Calculated properties

At the DFT-r2SCAN level, TbCoSi3 in I4mm, #107 (remark: metallic, and in good metals electrons carry most of the heat) shows a Wiedemann–Franz estimate of κ_e at T = 300 K of 33 W/mK, a Pugh's ratio B/G of 1.69, a longitudinal wave velocity of 6.05 km s⁻¹, a shear sound velocity of 3.48 km s⁻¹, an average speed of sound of 3.87 km s⁻¹, a Debye characteristic temperature of 462 K and a minimum lattice thermal conductivity of 1.2 W/mK.

At the DFT-HSE06 level, NaSb3O4Br2 in Amm2, #38 shows a theoretical energy band gap of 2.44 eV.

At the r2SCAN+rVV10 level, RbK2MnS4 in I-42m, #121 shows a ΔE to next VB (same spin) of 0.00 eV.

At the DFT-r2SCAN level, BaAu2Zn3 in C2/m shows a worst-axis ρ_0λ of 58.6 ×10⁻¹⁶ Ω m².